r2SCAN+U and HSE06 run on Sr6MnO8 (Fm-3m) finished: maximum polar LO phonon wavenumber = 525 cm^-1